| crystal | case | functional | remark | shortest bond from adsorbate O to surface Ru [Å] |
|---|---|---|---|---|
| OH adsorbed on bare RuO2(110) | coverage 0.85 per nm², intact | RPBE | the slab's magnetism is unchecked | 1.93 |